Simulation summary

Pb4ZnS5 (space group I-4m2) by SevenNet-0 (machine-learned potential) (remark: without LO-TO splitting) -> top zone-centre optical mode 235 1/cm